Formula	Space group	Functional	Result
RaBOF3	P21/c	DFT-r2SCAN	B 2p orbital occupancy per atom 0.9; occupied B 2p band center relative to the valence band maximum -5.26 eV; O 2p orbital occupancy per atom 5.0; occupied O 2p band center relative to the valence band maximum -2.10 eV; F 2p orbital occupancy per atom 5.7; occupied F 2p band center relative to the valence band maximum -2.57 eV
Yb$_2$Fe$_{12}$P$_7$	P$\bar{6}$	DFT-r2SCAN	d(log moment)/d(log volume) 1.32; bulk modulus −V(∂P/∂V) 117 GPa
C6H2F4	P21/c	r²SCAN with spin–orbit coupling	E$_g$ (r2SCAN+SOC) 4.08 eV
C9H14N2O2	P-1	r²SCAN+rVV10	mean Bader charge on carbon atoms 0.42 e; mean Bader charge on hydrogen atoms 0.10 e; mean Bader charge on oxygen atoms -1.25 e; mean Bader charge on nitrogen atoms -1.31 e
TmTcF$_7$	P2$_1$	DFT-r2SCAN	largest local spin moment inside an atomic sphere, neglecting 4f moments 1.72 μB; E(best non-AM order) − E(best AM order) -0.3 meV per magnetic atom
RbMnPaO5	Cc	r²SCAN+U	effective electron mass along a* 2.8 m₀; electron effective mass along b 4.4 m₀; electron effective mass along [001] 21 m₀
CaSn$_2$As$_2$	R$\bar{3}$m	r²SCAN+rVV10	shear modulus G 35.7 GPa; Young's modulus E 86.4 GPa; Poisson's ratio (μ) 0.21; crystallographic density D$_x$ 5.47 g/cm3; bulk modulus −V(∂P/∂V) 48.2 GPa; universal anisotropy factor A$_U$ 1.3
La$_4$RuPd$_3$	Pmm2	DFT-r2SCAN	d$_{NN}$(La–Ru) 2.46 Å; distance between nearest palladium atoms 2.94 Å; d$_{NN}$(La–Pd) 3.03 Å
Tl$_2$Mo$_7$O$_{22}$	C2/c	r²SCAN shifted to the HSE06 gap	direct absorption onset at α = 1 μm⁻¹ 3.89 eV; calculated absorption onset relative to the band gap 0.16 eV; direct absorption onset at α = 10 μm⁻¹ 4.52 eV; α at 589 nm (direct transitions only) 0.00 per μm; maximum theoretical PV efficiency for a 0.5-micrometer-thick absorber (direct absorption only) 0.1 %
Cs$_4$Ge$_2$S$_7$	C2/c	r²SCAN+rVV10	⟨V$_{Bader}$⟩(Cs) 38.7 Å³; ⟨V$_{Bader}$⟩(Ge) 13.4 Å³; ⟨V$_{Bader}$⟩(S) 34.1 Å³
C$_{20}$H$_{14}$Te$_2$	C2/c	r²SCAN+rVV10	⟨V$_{Bader}$⟩(C) 11.1 Å³; ⟨V$_{Bader}$⟩(H) 6.7 Å³; ⟨V$_{Bader}$⟩(Te) 38.5 Å³
AgSn2Sb3	Cc	r²SCAN+rVV10	elastic modulus c$_{44}$ 14.7 GPa; elastic modulus c$_{55}$ 14.7 GPa; elastic modulus c$_{66}$ 19.6 GPa; elastic modulus c$_{15}$ 5.3 GPa; elastic modulus c$_{25}$ -5.3 GPa; elastic modulus c$_{35}$ -0.7 GPa
RhPtAgSn	F$\bar{4}$3m	DFT-r2SCAN	reflectance at 450 nm 42 %; reflectance at 550 nm 48 %; reflectance at 633 nm 54 %; reflectance at 650 nm 55 %
C$_5$H$_7$NO$_5$S	P2$_1$/c	r²SCAN+rVV10	effective mass of holes in the a direction 11 m₀; effective hole mass parallel to b 14 m₀
CuAu$_6$Al	I4/mmm	DFT-r2SCAN	ΔH$_f$ -0.15 eV atom⁻¹
Cm$_2$Zr$_2$O$_7$	Fd$\bar{3}$m	DFT-r2SCAN	largest spin magnetic moment in an atom-centered sphere 6.37 μB; mean spin splitting ⟨ΔE$_s$⟩ of the filled bands (topmost 1 eV) 0.067 eV; mean spin-splitting energy over the first 1 eV of the unoccupied bands 0.032 eV; E(best non-AM order) − E(best AM order) -0.2 meV per magnetic atom
Cu$_2$Cd$_3$P$_{10}$	R3m	DFT-r2SCAN	effective mass of electrons in the (001) plane 0.31 m₀; electron effective mass along [001] 0.25 m₀
Nb3SI4Br3	P3m1	r²SCAN+rVV10	mean Bader charge on niobium atoms 1.44 e; mean Bader charge on sulfur atoms -0.90 e; mean Bader charge on iodine atoms -0.47 e; mean Bader charge on bromine atoms -0.51 e
NiRh$_2$Se$_2$	Ibam	DFT-r2SCAN	unscreened plasma energy of the conduction electrons 2.54 eV; smallest principal Drude plasma energy ħω_p 2.02 eV; energy of the lowest plasmon mode 21.18 eV; −Re(ε)/Im(ε) at a wavelength of 633 nm 0.12; solar energy absorption of an opaque layer 39 %; light transmittance τ$_v$ of a 10 nm layer 18 %
KBaB$_5$O$_9$	P2$_1$/c	DFT-r2SCAN	shear modulus G 22.5 GPa; Young's modulus E 55.8 GPa; Poisson's ratio (μ) 0.24; crystallographic density D$_x$ 3.09 g/cm3; bulk modulus −V(∂P/∂V) 29.5 GPa; universal anisotropy factor A$_U$ 2.3
La$_3$NiN	Pnma	DFT-r2SCAN	volume 23.7 A^3/atom
YIr$_4$In	F$\bar{4}$3m	DFT-r2SCAN	σ$_{abs}$/V for a small spherical nanoparticle in water at λ = 400–700 nm 13 μm²/μm³; σ$_{abs}$/V for a small spherical nanoparticle in water at λ = 700–1350 nm 3.8 μm²/μm³
Cs2EuCl5	Pnma	r²SCAN+rVV10	occupied Cl 3p band center relative to the valence band maximum -1.24 eV
LiS$_2$	P2$_1$/c	DFT-r2SCAN	distance between nearest sulfur atoms 2.05 Å; d$_{NN}$(Li–S) 2.49 Å